Computed values

optB88-vdW predicts that Na₁₆SbSe₁₅ (space group P3m1, no. 156) has a largest spin moment on one atom of 0.215 μB.